compound & space group & method & remark & net moment [μB per atom] \\
\hline
Ta$_2$HfAs & Cmcm & r2SCAN & - & 0.0 \\
Sn$_2$SrSb$_2$ & P$\bar{3}$m1 & r²SCAN+rVV10 & - & 0.0 \\
Rh$_2$H$_3$ & R$\bar{3}$c & r2SCAN & - & 0.0 \\
SnZrO$_4$ & P2/c & r2SCAN & - & 0.0 \\
LuOsSi3 & I4mm & r2SCAN & - & 0.0 \\
Co5Pt & P-62m & r2SCAN & - & 1.6 \\
KNa3C18F2 & P6/mmm & r2SCAN & - & 0.0 \\
ZrHf$_3$O & P3m1 & PBEsol & - & 0.0 \\
CoRbTe$_2$ & P$\bar{3}$m1 & r2SCAN & - & 0.0 \\
HfCu$_2$O$_3$ & P6$_3$/mcm & r²SCAN+U & - & 0.0 \\
W$_2$Si$_3$O$_{12}$ & Cccm & PBEsol & - & 0.0 \\
WNb$_{11}$LaO$_{29}$ & Cm & r2SCAN & the magnetic order is undecided & 0.0 \\
NiRaO$_3$ & P4mm & r2SCAN & - & 0.0 \\
VTa$_2$O$_6$ & Pbcn & r²SCAN+U & - & 0.0 \\
GaAuMg & Pnma & r2SCAN & - & 0.0 \\
KTlBaZn2Si2Te8 & P222 & HSE06 & - & 0.0 \\
CsLuO$_4$ & I4$_1$/a & r²SCANh & - & 0.0 \\
ordered Ba$_{1.5}$Sr$_{1.5}$Ag$_2$Te$_7$ & P6$_3$/m & r²SCAN+rVV10 & - & 0.0 \\
pyrite-type MgTe2 & Pa-3 & HSE06 & - & 0.0 \\
VMgN$_2$ & P2/c & r2SCAN & - & 0.0 \\
V3Si2O8 & Pc & r²SCAN+U & - & 0.0 \\
Sn$_2$OsRu$_3$TaY & R3m & r2SCAN & - & 0.0 \\
NaGaSe2 & I4/mcm & r²SCAN+rVV10 & - & 0.0 \\
CsCuSiTe3 & C2221 & r²SCAN+rVV10 & - & 0.0 \\